Calculated properties

## NiCr2S4 (C2/m), at 600 K
r2SCAN results
lattice thermal conductivity (κ_l) along [100]: 2.2 W/mK
lattice contribution to the b-axis thermal conductivity: 3.8 W/mK
c-axis lattice thermal conductivity: 3.0 W/mK

## monoclinic Co₄MnS₈ (cobalt manganese sulfide) (C2/m, monoclinic), at a temperature of 600 K
r2SCAN results
remark: metallic, and in good metals electrons carry most of the heat; the lattice part leaves out scattering by electrons, so may be too high
κ_ph: 5.0 W/mK
isotopically pure lattice thermal conductivity: 5.0 W/mK
κ_L at 100 nm grain size: 4.0 W/mK
thermal diffusivity due to phonons: 2.0 mm²/s
isochoric heat capacity per unit volume: 2.57 MJ/(m³ K)
heat-capacity-weighted anharmonic linewidth (% of frequency): 1.9

## tetragonal Hg₂SnSiAs₄ (I4̄, tetragonal), at a temperature of 300 K
r2SCAN+rVV10 results
κ_ph: 0.88 W/mK
isotopically pure lattice thermal conductivity: 0.89 W/mK
κ_L at 100 nm grain size: 0.66 W/mK
thermal diffusivity due to phonons: 0.59 mm²/s
isochoric heat capacity per unit volume: 1.50 MJ/(m³ K)
heat-capacity-weighted anharmonic linewidth (% of frequency): 3.0

## YAuGeS3 (Pnma), at 300 K
r2SCAN results
κ_ph: 0.65 W/mK
isotopically pure lattice thermal conductivity: 0.66 W/mK
κ_L at 100 nm grain size: 0.61 W/mK
thermal diffusivity due to phonons: 0.38 mm²/s
isochoric heat capacity per unit volume: 1.71 MJ/(m³ K)
heat-capacity-weighted anharmonic linewidth (% of frequency): 7.1

## tetragonal MgMnInO₄ (magnesium manganese indium oxide) (P4₁22, tetragonal), at a temperature of 300 K
r2SCAN+U results
κ_ph: 12 W/mK
isotopically pure lattice thermal conductivity: 12 W/mK
κ_L at 100 nm grain size: 5.2 W/mK
thermal diffusivity due to phonons: 4.4 mm²/s
isochoric heat capacity per unit volume: 2.70 MJ/(m³ K)
heat-capacity-weighted anharmonic linewidth (% of frequency): 1.6

## NaAcPo2 (R-3m), at 300 K
r2SCAN+rVV10 results
κ_ph: 1.3 W/mK
isotopically pure lattice thermal conductivity: 1.3 W/mK
κ_L at 100 nm grain size: 1.1 W/mK
thermal diffusivity due to phonons: 1.3 mm²/s
isochoric heat capacity per unit volume: 1.06 MJ/(m³ K)
heat-capacity-weighted anharmonic linewidth (% of frequency): 3.8

## trigonal ZnPtTeO₆ (P3̄1c, trigonal), at a temperature of 300 K
r2SCAN results
κ_ph: 10 W/mK
isotopically pure lattice thermal conductivity: 10 W/mK
κ_L at 100 nm grain size: 6.2 W/mK
thermal diffusivity due to phonons: 3.7 mm²/s
isochoric heat capacity per unit volume: 2.68 MJ/(m³ K)
heat-capacity-weighted anharmonic linewidth (% of frequency): 1.3

## orthorhombic MgFeTi₄O₁₀ (magnesium iron titanium oxide) (Amm2, orthorhombic), at a temperature of 300 K
r2SCAN+U results
lattice thermal conductivity (κ_l) along [100]: 6.8 W/mK
lattice contribution to the b-axis thermal conductivity: 8.1 W/mK
c-axis lattice thermal conductivity: 7.8 W/mK